Computed values

* Ta3Cu2Al3(11-20) surface (No. 156), slab thickness = 6.5 Å: DFT-r2SCAN work function Φ 4.39 eV
* Zr2TiRh3(001) surface (No. 71), slab thickness = 21.9 Å: SG4 work function Φ 3.77 eV
* V4WRu, (110)-oriented film, approximately 8 Å thick, with Os on the outermost Ru sites: DFT (LDA) work function Φ 5.00 eV
* Rh8Ni(001) surface (No. 139), slab thickness = 3.8 Å: DFT-HSE06 work function Φ 5.13 eV
* HfTi2N(100) surface (No. 65), slab thickness = 11.4 Å: WC work function Φ 4.19 eV
* Sr3Mg2(110) surface (No. 123), slab thickness = 11.8 Å: AM05 work function Φ 1.56 eV
* TiRh5(100) surface (No. 65), slab thickness = 7.6 Å: r2SCAN+D3(BJ) work function Φ 4.71 eV
* Au6Cu5In(001) surface (No. 10), slab thickness = 19.9 Å: r2SCAN+rVV10 work function Φ 5.07 eV